Simulation summary

When the point defect $\mathrm{Ti_{i}}$ in alpha-GaN (charge +2, spin 1, about C3v symmetry, nucleus: Ga with 4 N at 1.82 to 2.12 Å and 1 Ti at 2.34 Å, 2.34 Å from the atom with the most spin, mean of 3 alike) is calculated with HSE06 hybrid DFT (remark: the isotropic part lacks core polarization), the ⁶⁹Ga isotropic hyperfine coupling is 29.8 MHz and the axial hyperfine coupling constant b of ⁶⁹Ga (with A∥ = a + 2b) is 7.83 MHz.